r2SCAN predicts that VNbSrO₆(112̄0) surface (space group P3) (top layer O, then O and O, from the bulk band edges) has a CBM depth below vacuum of 4.80 eV.

HSE06 predicts that SrZrP₂O₈(011) surface (space group P1̄) (top layer O, then 2 O, from the bulk band edges) has a CBM depth below vacuum of 2.66 eV.

HSE06 gives CaFe2O4-type strontium yttrate(001) surface (top layer O, then O and Sr, from the bulk band edges) a CBM depth below vacuum of 1.00 eV.

HSE06 gives the (100) surface of Ba2ZnMoO6 (space group Fm-3m) (ending in half a plane of Ba over O, from the bulk band edges) a CBM depth below vacuum of 1.39 eV.

r2SCAN+rVV10 gives the (101) surface of MgCdGe2As4 (space group I-4) (ending in half a plane of As over Mg, from the bulk band edges) a CBM depth below vacuum of 3.93 eV.

HSE06 gives Bi₂Pd₄Zr₃Sb₂(101) surface (space group I4̄2m) (top layer half a plane of Bi, then Pd, from the bulk band edges) a CBM depth below vacuum of 3.81 eV.

r2SCAN+U gives the (011̄2) facet of rhodochrosite (manganese(II) carbonate) (space group R3̄c) (top layer half a plane of CO, then O, from the bulk band edges) a CBM depth below vacuum of 2.73 eV.

HSE06 predicts that the (110) facet of keutschite (Cu₂AgAsS₄) (top layer S, then 2 Cu, from the bulk band edges) has a CBM depth below vacuum of 5.06 eV.

r2SCAN gives monoclinic yttrium oxide hydroxide(101̄) surface (top layer H, then O, from the bulk band edges) a CBM depth below vacuum of 0.96 eV.

HSE06 gives MoSrSiO₅(110) surface (space group C2/c) (top layer SiO, then O, from the bulk band edges) a CBM depth below vacuum of 5.18 eV.

HSE06 predicts that SrZr₄As₆O₂₄(0001) surface (space group R3̄) (top layer Zr, then 3 O and 3 O, from the bulk band edges) has a CBM depth below vacuum of 2.40 eV.

r2SCAN+U gives vanadyl difluoride(010) surface (space group P1) (top layer F, then F and V₂OF, from the bulk band edges) a CBM depth below vacuum of 5.83 eV.